{"formula": "splitting by F⁻, with water as the solvent, of the Ge–N bond in the Ge(OH)3-NHGe(OH)3 cluster used to model the oxidised surface of a nitride of germanium", "case": "3 further explicit waters, etchant at 1 mol/L, associative path", "xc": "PBE0-D3(BJ)/SMD//B3LYP-D4", "remark": "this method missed its lab check", "ΔG(separated reactants → reactant complex) at 25 °C [kJ/mol]": 5.1, "relative Gibbs energy of TS1 (Ge-F formation, 25 °C, separated reactants taken as zero) [kJ/mol]": 19.5, "ΔG(INT1, adduct) at 25 °C relative to separated reactants [kJ/mol]": 4.0, "Gibbs free energy change from the isolated reactants to the second transition state (hydrogen transfer) at 25 °C [kJ/mol]": 45.0, "G(INT2, adduct) − G(separated reactants) at 25 °C [kJ/mol]": 14.6, "Gibbs free energy change for forming the third intermediate (adduct) from the isolated reactants at 25 °C [kJ/mol]": 24.1}
{"formula": "amorphous indium gallium oxide with an atomic In:Ga ratio of 1:1", "case": "O atom (bonded to 2 In and 1 Ga; 3.43 Å from the defect) at an O vacancy (charge +2; the missing O was bonded to 4 In; nearest metals In at 2.1 Å, In at 2.2 Å, In at 2.5 Å, In at 2.7 Å and Ga at 3.7 Å)", "xc": "r²SCAN", "remark": "such values missed their lab check; a learned potential made the glass", "¹⁷O quadrupole coupling constant (C_Q) [MHz]": 4.79, "electric-field-gradient (EFG) asymmetry η": 0.41}
{"formula": "surface reaction CH3C(O)2N_ads → CH3C(O)N_ads + O_ads on single-crystal Cu(111)", "xc": "rev-vdW-DF2", "breaking C-O bond distance at the TS [Å]": 1.72, "absolute value of the transition-state imaginary frequency, frozen slab [cm^-1]": 337, "q_ads(TS), net Bader charge [e]": -1.84, "zero-point vibrational energy correction to the forward reaction barrier [eV]": -0.03}
{"formula": "CHCCHC on O-precovered Ru(0001) (3.9 O/nm²)", "case": "1.02 nm² cell", "xc": "rev-vdW-DF2", "shortest C-Ru distance (adsorbate C, surface Ru) [Å]": 1.98, "largest C-C bond length inside the adsorbate [Å]": 1.44, "C–H bond distance in the adsorbate [Å]": 1.09}
{"formula": "the reaction N2H4* → NH2NH* + H* on Mo(110)", "xc": "rev-vdW-DF2", "breaking N-H bond distance at the TS [Å]": 1.30, "absolute value of the transition-state imaginary frequency, frozen slab [cm^-1]": 1188, "q_ads(TS), net Bader charge [e]": -0.30, "zero-point vibrational energy correction to the forward reaction barrier [eV]": -0.17}
{"formula": "gas-phase dissociative electron attachment e⁻ + YCl2(SMe) → YCl2⁻ + SMe", "xc": "ωB97M-V//ωB97X-D3(BJ)", "remark": "not checked against measurements", "reaction threshold energy from thermochemistry at 0 K [eV]": 2.18}
{"formula": "vacancy-compensated layered hexagonal Al0.75Sc0.25N (buckling fixed at zero, 6.25 cation% Zn, 2.08% of N sites vacant)", "case": "stress-free, one quasi-random Al33Sc12Zn3N47 cell", "xc": "GGA-PBEsol", "remark": "not checked against measurements", "lattice parameter a [Å]": 3.424, "lattice constant c [Å]": 4.235}
{"formula": "the gas-phase dissociative electron attachment e⁻ + GaCl2(StBu) → GaCl(StBu)⁻ + Cl", "xc": "PBE0-D3(BJ)//ωB97X-D3(BJ)", "remark": "not checked against measurements", "reaction threshold energy from thermochemistry at 0 K [eV]": 1.68}
{"formula": "surface reaction CH2CO_ads → CH2C_ads + O_ads on single-crystal Rh(211)", "xc": "rev-vdW-DF2", "remark": "this method missed its lab check", "intrinsic activation energy of the surface step, from the adsorbed reactant [eV]": 0.59, "transition-state energy relative to the gas-phase reactant [eV]": -1.52}
{"formula": "α-quartz SiO2", "sg": "P3221", "case": "F on O's site next to interstitial H, in its lowest form at each charge", "xc": "HSE", "remark": "the pair may not be bound; not checked against measurements", "relaxation volume for q = +2, EF at the VBM [Å^3]": -10.3, "defect relaxation volume in charge state +2 at EF = E_CBM [Å^3]": 23.4, "strain derivative of the defect formation energy, dE_f/dε, for biaxial tension in the (001) plane, q = +2, EF at the VBM [meV/%]": 35, "dE_f/dε for uniaxial stress ∥ [100] (ε > 0 in tension, q = +2, EF = E_VBM, min. over orientations) [meV/%]": -3, "max. dE_f/dε over orientations (uniaxial stress ∥ [100], tensile ε > 0, q = +2, EF = E_VBM) [meV/%]": 54}
{"formula": "otherwise hydrogen-terminated Ge(001) 2x1 surface", "case": "reaction BH3(g) → BH2* + H* (dissociative adsorption; BH2 goes to the Sn atom and H to the Ge atom) at the two atoms of one dimer (bare Ge and bare Sn), 2.56 nm² cell", "xc": "HSE06-D3(BJ)//r2SCAN+rVV10 with a ωB97M-V cluster correction", "remark": "not checked against measurements", "adsorption energy before reaction, E(adsorbed) − E(separated) [eV]": -1.08, "energy of reaction, from isolated reactants to product [eV]": -1.32}
{"formula": "TiO2 in the rutile structure with Ca on 1 of the Ti sites and F on 2 of the O sites in 8 formula units", "case": "lowest arrangement found, stress-free, space group P1, the ideal rutile cell's axes a ≤ b", "xc": "PBEsol on r2SCAN+rVV10 geometries", "remark": "not checked against measurements", "average Born effective charge of Ca along the a axis [e]": 2.64, "mean Born effective charge Z*bb of Ca [e]": 2.59, "⟨Z*cc⟩ of Ca [e]": 2.90, "average Born effective charge of Ti along the a axis [e]": 5.65, "mean Born effective charge Z*bb of Ti [e]": 5.49, "⟨Z*cc⟩ of Ti [e]": 6.63}
{"formula": "rutile TiO2 with 2 Ga for Ti and 1 O vacancy in 8 formula units", "case": "lowest arrangement found, (110) film clamped to the lattice of RuO2, space group P1, the ideal rutile cell's axes a ≤ b, single domain at 0 K and fixed strain", "xc": "LDA", "remark": "the same calculation in r2SCAN+rVV10 missed its lab check; for one orientation of the dopants; the cell is polar, so this may be a frozen ferroelectric's response; undoped rutile TiO2 comes out much too soft", "smallest principal static dielectric constant εs,min": 55.6, "middle eigenvalue of ε_static": 70.1, "largest principal component of the total (electronic + ionic) static dielectric tensor": 88.1}
{"formula": "monoclinic HfO2(010) between Pt(111) electrodes", "case": "O atom (bonded to 4 Hf at 2.07 to 2.33 Å; 4.1 Å into the monoclinic HfO2(010) from the electrode's outer plane) in a stack", "xc": "PBEsol ΔSCF on r2SCAN geometries", "remark": "atoms' shifts narrowly missed their lab check; one small model of the interface; the shift's zero is unsure by a few tenths of an eV", "O 1s core-level shift with respect to the mean binding energy 3–5.5 Å from the metal in m-HfO2(010) [eV]": 0.27, "initial-state component of the O 1s binding-energy shift, referenced to the average peak position in m-HfO2(010) between 3 and 5.5 Å from the metal [eV]": 0.25, "O 1s core-level shift (CLS), final-state part only, relative to the mean BE 3–5.5 Å from the metal in the monoclinic HfO2(010) layer [eV]": 0.02}
{"formula": "gamma-Zn11Rh2", "xc": "rev-vdW-DF2", "average volume per atom [Å³/atom]": 14.3}
{"formula": "substitutional Ti on one Si site 1.9 Å below the Si-terminated PtSi(011) surface", "case": "axes b < a < c", "xc": "r2SCAN+rVV10 on rescaled rev-vdW-DF2 geometries", "remark": "the same calculation in rev-vdW-DF2 missed its lab check on pure metals", "substitution energy E_sub (Ti on the Si site, elemental solid reference states) [eV]": 0.27, "energy of segregation from the corresponding site 5.1 Å deep to this site (negative if favorable) [eV]": 0.06}
{"formula": "Sr single atom on defective free-standing graphene with one C vacancy", "xc": "HSE06+rVV10 on r2SCAN+rVV10 geometries", "remark": "the same calculation in r2SCAN+rVV10 missed its lab check", "adsorption energy at the most stable site, relative to the isolated atom (positive = bound) [eV]": 3.50, "transition-state energy for penetration relative to the free atom [eV]": 4.19, "ΔE at the most stable site, relative to an adatom on the defect-free sheet [eV]": -2.48, "saddle-point energy for permeation through the sheet, relative to an adatom on the pristine sheet [eV]": 5.20}
{"formula": "Nb_Mo with an adjacent Se vacancy in freestanding single-layer 2H-MoSe2", "xc": "rev-vdW-DF2", "thermodynamically stable charge state with the Fermi level at mid-gap [e]": -1}
{"formula": "wurtzite BeO", "sg": "#186", "case": "point defect Sb_{Be}, charge +1, no free-carrier scattering, 1e20 defects/cm³, averaged over directions", "xc": "r2SCAN + T-matrix and Boltzmann transport", "remark": "this method missed its lab check on dopants that give free carriers; the defect's scattering is probably a little low", "phonon thermal conductivity at 200 K [W/(m·K)]": 109, "phonon thermal conductivity at 400 K [W/(m·K)]": 96.1, "phonon thermal conductivity at 600 K [W/(m·K)]": 75.4}
{"formula": "alpha-MoSi2", "sg": "I4/mmm", "case": "Re on Mo's site", "xc": "RPBE", "remark": "not checked against measurements", "minimum principal component of the elastic dipole tensor (positive = expansive) [eV]": -4.9, "P2, elastic dipole tensor eigenvalue with P1 ≤ P2 ≤ P3 (positive for expansion) [eV]": -0.7, "highest principal component of the elastic dipole tensor, P_max (positive for expansion of the host) [eV]": -0.7}
{"formula": "gas-phase bond fission of SOI2 yielding SI2 + O", "xc": "PBE0-D3(BJ)//ωB97X-D3(BJ)", "remark": "not checked against measurements", "bond cleavage energy at 0 K [eV]": 3.91}
{"formula": "Si2CN4", "sg": "Aea2", "case": "interstitial O", "xc": "r²SCAN", "distance between O and its nearest neighbor N in the 0 charge state [Å]": 1.49, "distance between O and its nearest neighbor Si in the -2 charge state [Å]": 1.68}
{"formula": "ligand substitution [Co(H2O)6]²⁺ + S2O3²⁻ ⇄ [Co(S2O3)(H2O)5]⁰ + H2O in aqueous medium", "case": "ligand, in any protonation state: thiosulfate", "xc": "ωB97M-V/SMD//B3LYP-D4 with no outer waters", "remark": "this method missed its lab check; the method's mean absolute error on like measurements is 8.1 log units", "log10 of the complex formation constant at 25 °C": 10.7, "standard reaction free energy ΔG° at 25 °C [kJ/mol]": -60.9}
{"formula": "amorphous indium zinc oxide with an atomic In:Zn ratio of 1:1", "case": "O atom (neighbours In at 2.08 Å (which has 5 O), In at 2.11 Å (5 O), In at 2.28 Å (6 O), In at 2.49 Å (6 O)), defect-free, quenched sample 1", "xc": "HSE06 ΔSCF on r2SCAN geometries", "remark": "not checked against measurements; a learned potential made the glass", "O 1s chemical shift in binding energy, referenced to the average of all O sites in the defect-free film [eV]": 0.08}
{"formula": "gas-phase dissociative ionization e⁻ + HfBr(NMe2)3 → Hf(NMe2)3 + Br⁺ + 2 e⁻", "xc": "B2GP-PLYP-D3(BJ)//ωB97X-D3(BJ)", "remark": "not checked against measurements", "reaction threshold energy from thermochemistry at 0 K [eV]": 16.79}
{"formula": "antiperovskite SnSc3C", "case": "r2SCAN structure", "xc": "GGA-PBEsol", "mean Fermi velocity vF [×10⁵ m/s]": 3.47}
{"formula": "rhombohedral TaLiO3", "sg": "#161", "case": "LiNbO3-type structure, in shear on (0001) along [-1100], other stresses relaxed", "xc": "HSE06 on r2SCAN geometries", "remark": "past the first instability in r2SCAN; on a coarse k-mesh that may miss the band edges", "band gap at the r2SCAN maximum stress [eV]": 5.69}
{"formula": "Sc-substituted m-phase HfO2 (P21/c) with a Sc cation fraction of 6.25% and a compensating O-vacancy fraction of 1.56%", "case": "clamped to the polar phase's (111) plane at +1% biaxial strain, in its own lowest orientation, one quasi-random Hf30Sc2O63 cell", "xc": "r2SCAN+rVV10", "remark": "not checked against measurements", "orientationally averaged static dielectric constant, clamped cell": 18.1, "ε⊥ at constant strain (long axis ≈55°, twofold axis ≈55° to the film normal, normal within the obtuse monoclinic angle)": 19.2, "average ion-clamped dielectric constant ε∞": 4.70, "lowest eigenvalue of the clamped static dielectric tensor": 15.8, "intermediate principal component of the static permittivity tensor (clamped)": 18.7, "highest principal static relative permittivity at constant strain": 19.7}
{"formula": "Hf0.5Zr0.5O2:Al (Pca2₁, 6.25% cation-site substitution, 1.56% of O sites vacant for charge balance)", "case": "(111) film at +2% biaxial strain, one quasi-random Hf15Zr15Al2O63 cell", "xc": "r2SCAN+rVV10", "effective coordination number of oxygen": 3.2, "mean bond distance of O to its bonded neighbours [Å]": 2.117}
{"formula": "amorphous In-Ga-Zn-O (In:Ga:Zn = 1:3:2)", "case": "Ga atom (with a share of the trapped electrons; neighbours O at 1.85, 1.87 and 1.90 Å; nearest metal In at 2.57 Å; 3.33 Å from the defect) at interstitial H (charge -1; as a hydroxyl; nearest metals Ga at 2.4 Å, Ga at 2.5 Å, Zn at 2.6 Å, Zn at 2.7 Å and In at 2.8 Å)", "xc": "HSE06 ΔSCF on r2SCAN geometries", "remark": "not checked against measurements; a learned potential made the glass; metals trap two of the electrons, and in HSE06 such forms are almost never as stable as charge +1; without the cell's charged background, about 0.2 eV higher per unit of positive charge", "Ga 2p chemical shift in binding energy, referenced to the average of all Ga sites in the defect-free film [eV]": -0.32}
{"formula": "rutile TiO2", "case": "(001) film strained 50% of the way to the lattice of IrO2, space group P42/mnm", "xc": "r2SCAN+rVV10", "remark": "not checked against measurements", "VBM O fraction": 0.98, "Ti contribution to the conduction band minimum": 0.97}
{"formula": "bare amorphous InGaZnO4 substrate", "case": "surface Ga atom (bonded to 3 O, and to C of the adsorbate; 0.8 Å below the adsorbate-free surface's top heavy atom) beside the adsorbed product of the step AlMe2* → AlMe* + Me* (earlier: AlMe3 monomer dissociates at its bond to Me), coverage 0.86 per nm²", "xc": "PBEsol ΔSCF on r2SCAN+rVV10 geometries", "remark": "its lab check passed, but had no case like this; one small patch, and a learned potential made the glass; its calibration, in a metal, may not carry over; the product may have lower forms", "Ga 2p3/2 binding energy (referenced to the vacuum level of the adsorbate-free surface, calibrated to one measured line) [eV]": 1122.91}